Simulation summary

* zinc telluride (space group F-43m, cubic), (001) biaxial strain, ε = -0.5%: DFT (PBEsol) (remark: doubtful) half-trace of the in-plane stress tensor (compression negative) -0.477 GPa
* zinc-blende ZnS (space group F-43m, cubic), (001) biaxial strain, ε = +3%: DFT (PBEsol) (remark: doubtful) half-trace of the in-plane stress tensor (compression negative) 2.325 GPa
* GaCaSiH (space group P3m1, trigonal), (0001) biaxial strain, ε = +1.5%: DFT (PBEsol) (remark: doubtful) half-trace of the in-plane stress tensor (compression negative) 2.551 GPa